| Crystal | Symmetry | System | Theory | Remark | CBM depth below vacuum [eV] | lab value |
|---|---|---|---|---|---|---|
| ordered Ga₀.₈Al₀.₂As | Cm, monoclinic | (11-20) facet, 8.1 Å thick film | r2SCAN | - | 4.0 | - |
| wurtzite Si₀.₅Ge₀.₅ | P6₃mc, hexagonal | (11-20) facet, 7.9 Å thick hydrogen-passivated film | r2SCAN | - | 2.9 | - |
| berndtite (tin disulfide) | P-3m1, trigonal | sheet, 1-layer | r2SCAN | - | 5.3 | SnS2 (P-3m1): electron affinity 4.2 eV |
| HfSnO₄ | Cmmm, orthorhombic | (010) facet, 13.6 Å thick film | HSE06@PBE | - | 5.1 | - |
| ScAlPAs | Pmn21 | (100) surface, 6.1 Å film | HSEsol | - | 3.6 | - |
| Al₅PAs₃Sb | Imm2, orthorhombic | (010) facet, 6.1 Å thick film | r2SCAN | doubtful: the cell's symmetry or starting geometry may have kept it from a lower structure | 5.1 | - |
| Zn2SeTe | P3m1 | (11-20) surface, 6.3 Å film | r2SCAN | - | 3.3 | - |
| ordered W₀.₅Mo₀.₅Se₂ | Pmma, orthorhombic | sheet, 1-layer | optB86b-vdW | - | 3.9 | - |
| rock-salt yttrium nitride | - | (001) facet, 7.3 Å thick film | BLYP | - | 2.1 | - |
| ordered GeS₀.₄Te₀.₆ | Cm, monoclinic | (010) facet, 4.0 Å thick film | PBE | - | 3.4 | - |
| LaTaO4 | C2/c | (010) surface, 17.1 Å film | PBE0@PBE | - | 2.0 | - |
| GaAlNP | P3m1, trigonal | (11-20) facet, 3.5 Å thick film | HSE06 | - | 2.8 | - |